DFT results

According to r2SCAN+rVV10, the (011) surface of the Pbcn polymorph of Hf$_{0.5}$Zr$_{0.5}$O$_2$ (Δμ(H2O) of -1.5 eV w.r.t. an isolated water molecule at 0 K, minimum-energy termination located) (remark: this method missed its lab check) has a surface formation energy of 1.70 J m-2.